Simulation summary

Formula & System & Theory & Remark & per-atom dissociation energy of the supported cluster into isolated adatoms [eV] & Detachment energy of one atom to an isolated adatom [eV] & Excess energy per atom relative to the bulk metal [eV] & per-atom atomization energy of the supported cluster, to free atoms and the bare surface [eV] & Fragmentation energy into adsorbed clusters of 2 and 2 atoms [eV] \\
\hline
a 4-atom Mg cluster on Ag(111) & lowest form found, unreacted with the surface & r2SCAN+rVV10 & this method missed its lab check & 0.14 & 0.15 & 0.14 & 1.68 & 0.41 \\